First-principles data

Formula; Space group; System; Method; Result
TiTaWAl; F-43m; -; DFT-PBEsol; "longitudinal wave speed cL in a polycrystal 4.902 km s⁻¹; aggregate shear-wave velocity VS 2.328 km s⁻¹; ΘD (elastic) 308.9 K"
rhombohedral CdZn3Se3Te; R3m; -; PBEsol+U; mh* (harmonic average over directions) 0.258 m_e
hexagonal LaRu2Zn3; P6/mmm; -; DFT-r2SCAN; ρλ along the c-axis 7.385 10⁻¹⁶ Ω m²
orthorhombic RbLiCdSeS; C222_1; -; DFT-r2SCAN; average volume per atom 26 A^3/atom
monoclinic Ba2ZnCd3Al2Si2; C2; -; DFT-r2SCAN; "crystal density 5.475 g/cm3; mean nearest-neighbour distance 2.807 angstrom; lattice parameter along the a axis 6.529 angstrom; unit-cell edge length b 11.23 angstrom; lattice parameter c 6.516 angstrom; conventional unit cell angle β 90.05 degrees"
cubic SrMgLa2; Fm-3m; -; MACE-MPA-0 (machine-learned potential); ΔHf 0.1 eV per atom
tetragonal CaMgSF2; P4mm; -; AM05; ΔHf -2.8 eV per atom
rhombohedral BaAgCuZn; R3m; -; HSEsol; N(E) within ~0.2 eV of EF 0.461 states/eV per atom
orthorhombic B2NP; Pmn2_1; at 12 GPa; DFT-PBEsol; lowest optical phonon frequency at Γ (imaginary shown as negative) 203.1 cm-1
Ca2HgO3; R-3m; -; DFT-HSE06; calculated direct gap Eg,dir 3.988 eV
monoclinic Mg2Si2P3Bi; C2; -; DFT-PBEsol; calculated band-gap energy 0.7 eV
cubic In3Ga; Pm-3m; -; DFT-PBEsol; average volume per atom 24 A^3/atom